Computed values

Formula & Case & Theory & Remark & Quadrupole coupling C_Q of ¹⁷O [MHz] \\
\hline
amorphous InGaZnO4 & O atom (bonded to 2 In, 1 Ga and 1 Zn; 3.26 Å from the defect) at an O vacancy holding one H (charge -1; as H on metal; the missing O was bonded to 1 In, 1 Ga and 1 Zn; nearest metals In at 1.6 Å, Ga at 1.7 Å, Zn at 2.5 Å, Zn at 2.7 Å and Ga at 3.7 Å) & LAK on r2SCAN geometries & such values missed their lab check; a learned potential made the glass; metals trap two of the electrons, and in HSE06 such forms are almost never as stable as charge +1 & 3.57 \\